Simulation summary

Calculations on TiSb2O6F2 in P-3 with MS1 (remark: doubtful) yield an effective mass of electrons of 1.34 m_0.